DD-PBE0 gives neutral antisite S on the Se sublattice (next to 5 Pb and 1 Sn) in SnPb5S4Se2 (space group Pm) (24-atom supercell) a calculated largest eigenvalue gap in the neighborhood of the Fermi level of 0.527 eV and a calculated energy gap between occupied and unoccupied states of 0.527 eV.